Within r2SCAN meta-GGA, In substituting for Si in Nb4SiC2 [Cmcm] (1 in 6) is found to have a lattice parameter a of 3.310 Å, a unit-cell edge length b of 10.50 Å, a unit-cell edge length c of 11.16 Å, an average distance from the dopant site to its 6 nearest neighbors of 2.707 Å and a relative change in mean atomic volume of 1.493 %.